{"formula": "La2PdGe6", "sg": "Cmce", "xc": "r²SCAN", "theoretical density [g/cc]": 6.97, "energy relative to the most stable decomposition products [meV/atom]": -2, "cohesive energy [eV/atom]": 4.57, "D(E_F) [per eV per atom]": 0.23, "observed": "La2PdGe6 (La2AlGe6 type, C2/m): density 7.09 g/cm³ (single crystal, X-ray density, single-crystal X-ray diffraction)"}
{"formula": "Li10RhIrPd8In12", "sg": "F-43m", "xc": "r²SCAN+rVV10", "theoretical density [g/cc]": 8.17, "energy relative to the most stable decomposition products [meV/atom]": 26, "cohesive energy [eV/atom]": 3.54, "D(E_F) [per eV per atom]": 0.34}
{"formula": "KTi4SiO2Te2", "sg": "P4/mmm", "xc": "r²SCAN", "theoretical density [g/cc]": 4.65, "energy relative to the most stable decomposition products [meV/atom]": 70, "cohesive energy [eV/atom]": 5.11, "D(E_F) [per eV per atom]": 0.38}
{"formula": "TiPt5Ge", "sg": "P4/mmm", "xc": "r²SCAN", "theoretical density [g/cc]": 16.56, "energy relative to the most stable decomposition products [meV/atom]": -42, "cohesive energy [eV/atom]": 6.02, "D(E_F) [per eV per atom]": 0.19}
{"formula": "Ba2TiO4", "sg": "P21/c", "xc": "r²SCAN", "theoretical density [g/cc]": 5.16, "energy relative to the most stable decomposition products [meV/atom]": -21, "cohesive energy [eV/atom]": 6.16, "observed": "density 5.3 g/cm³ (pycnometric)"}
{"formula": "LaBiMgTiO6", "sg": "R3", "xc": "r²SCAN", "theoretical density [g/cc]": 6.88, "energy relative to the most stable decomposition products [meV/atom]": 11, "cohesive energy [eV/atom]": 5.87}
{"formula": "Lu11CuTa4O28", "sg": "P1", "xc": "r²SCANh", "theoretical density [g/cc]": 9.56}
{"formula": "Sr3Sb2O6", "sg": "R-3", "xc": "r²SCAN", "theoretical density [g/cc]": 5.20, "energy relative to the most stable decomposition products [meV/atom]": 33, "cohesive energy [eV/atom]": 4.90}
{"formula": "Ti2AlN MAX phase", "xc": "r²SCAN", "theoretical density [g/cc]": 4.34, "energy relative to the most stable decomposition products [meV/atom]": -41, "cohesive energy [eV/atom]": 5.73, "D(E_F) [per eV per atom]": 0.46, "observed": "density 4.25 g/cm³ (211 MAX phase)"}
{"formula": "orthorhombic Gd2Si2O7", "sg": "Pnma", "xc": "r²SCAN+rVV10", "theoretical density [g/cc]": 5.57, "energy relative to the most stable decomposition products [meV/atom]": 12, "cohesive energy [eV/atom]": 6.96, "observed": "Gd2Si2O7 (Pna21): density 5.46 g/cm³ (X-ray density)"}
{"formula": "LaRh2As", "sg": "Pnma", "xc": "r²SCAN+rVV10", "theoretical density [g/cc]": 9.41, "energy relative to the most stable decomposition products [meV/atom]": 63, "cohesive energy [eV/atom]": 5.67, "D(E_F) [per eV per atom]": 0.47}
{"formula": "NbMnFe2Sn8", "sg": "P422", "xc": "r²SCAN+rVV10", "theoretical density [g/cc]": 8.22, "energy relative to the most stable decomposition products [meV/atom]": 76, "cohesive energy [eV/atom]": 3.96, "D(E_F) [per eV per atom]": 0.43}
{"formula": "Ta48MnSi15", "sg": "P1", "xc": "r²SCAN", "theoretical density [g/cc]": 14.09, "energy relative to the most stable decomposition products [meV/atom]": 81, "cohesive energy [eV/atom]": 7.49, "D(E_F) [per eV per atom]": 0.51}
{"formula": "Gd4Y12O23", "sg": "P1", "xc": "r²SCAN", "theoretical density [g/cc]": 5.65, "energy relative to the most stable decomposition products [meV/atom]": 23, "cohesive energy [eV/atom]": 7.11}
{"formula": "ordered Ta0.5Nb0.5Si2", "sg": "F222", "xc": "r²SCAN+rVV10", "theoretical density [g/cc]": 7.36, "energy relative to the most stable decomposition products [meV/atom]": 30, "cohesive energy [eV/atom]": 6.22, "D(E_F) [per eV per atom]": 0.25}
{"formula": "NaWO3", "sg": "C2/m", "xc": "r²SCAN", "theoretical density [g/cc]": 7.16, "energy relative to the most stable decomposition products [meV/atom]": 40, "cohesive energy [eV/atom]": 5.77, "D(E_F) [per eV per atom]": 0.15}
{"formula": "La2AgPO2", "sg": "P3m1", "xc": "r²SCAN", "theoretical density [g/cc]": 6.25, "energy relative to the most stable decomposition products [meV/atom]": 142, "cohesive energy [eV/atom]": 5.64}
{"formula": "Cs4B5C25", "sg": "Amm2", "xc": "r²SCAN", "theoretical density [g/cc]": 2.90, "energy relative to the most stable decomposition products [meV/atom]": 15, "cohesive energy [eV/atom]": 6.73, "D(E_F) [per eV per atom]": 0.06}
{"formula": "β-NbO(PO4)", "sg": "Pnma", "xc": "r²SCAN", "theoretical density [g/cc]": 3.32, "energy relative to the most stable decomposition products [meV/atom]": -40, "cohesive energy [eV/atom]": 6.13}
{"formula": "TaWSe4", "sg": "P2/m", "xc": "r²SCAN+D4", "theoretical density [g/cc]": 8.71, "energy relative to the most stable decomposition products [meV/atom]": 162, "D(E_F) [per eV per atom]": 0.52, "observed": "W0.50Ta0.50Se2 (alloy, CdCl2 type, R-3m): density 8.999 g/cm³ (powder, X-ray density)"}
{"formula": "ordered CdTe0.5S0.5", "sg": "P3m1", "xc": "r²SCAN+rVV10", "theoretical density [g/cc]": 5.39, "cohesive energy [eV/atom]": 2.64}
{"formula": "bismuthinite (Bi2S3)", "sg": "Pnma", "xc": "r²SCAN", "theoretical density [g/cc]": 6.55, "energy relative to the most stable decomposition products [meV/atom]": -82, "cohesive energy [eV/atom]": 3.11, "observed": "density 6.8 g/cm³ (bismuthinite), cohesive energy 2.8889 eV per atom (298.15 K, enthalpy of atomisation at 298 K)"}
{"formula": "CsYIr4Ge4", "sg": "P4/mmm", "xc": "r²SCAN+rVV10", "theoretical density [g/cc]": 10.17, "energy relative to the most stable decomposition products [meV/atom]": 27, "cohesive energy [eV/atom]": 5.74, "D(E_F) [per eV per atom]": 0.38}
{"formula": "Zr4WC5", "sg": "C2/m", "xc": "r²SCAN", "theoretical density [g/cc]": 8.17, "energy relative to the most stable decomposition products [meV/atom]": 47, "cohesive energy [eV/atom]": 7.67, "D(E_F) [per eV per atom]": 0.25}